Computed values

Formula  Space group  System  Theory  Remark  Result
B2 FeRh  Pm-3m, no. 221  (110) surface, 10.5 Å thick  PW91  -  DOS within ~0.2 eV of E_F 0.898 states/eV per atom; electron spin polarization in an energy window around E_F -62.67 %; maximum local spin moment 3.213 Bohr magnetons
CoNiAl2  P4/mmm  (110) surface, 8.2 Å film  LDA  -  DOS within ~0.2 eV of E_F 0.584 states/eV per atom; electron spin polarization in an energy window around E_F 3.71 %; maximum local spin moment 0.209 Bohr magnetons
TiSi  -  (001) film, thickness ~10 Å, C replacing the outermost Si atoms  GGA-PBE  -  DOS within ~0.2 eV of E_F 0.717 states/eV per atom
L12 Ni3Al  -  (111) surface, 6.1 Å thick  optB88-vdW  -  DOS within ~0.2 eV of E_F 1.031 states/eV per atom; electron spin polarization in an energy window around E_F -40.99 %; maximum local spin moment 0.273 Bohr magnetons
SnCuO2  P4mm, no. 99  -  r²SCAN  doubtful  DOS within ~0.2 eV of E_F 0.296 states/eV per atom
AlB2  P6/mmm  -  rev-vdW-DF2  -  DOS within ~0.2 eV of E_F 0.124 states/eV per atom
rock-salt LuBi  Fm-3m, no. 225  (001) surface, 6.1 Å thick  LDA  doubtful  DOS within ~0.2 eV of E_F 0.134 states/eV per atom
Mn2IrGe  F-43m, no. 216  (110) surface, 4.1 Å thick  r²SCAN  -  DOS within ~0.2 eV of E_F 0.655 states/eV per atom; electron spin polarization in an energy window around E_F -39.01 %; maximum local spin moment 4.032 Bohr magnetons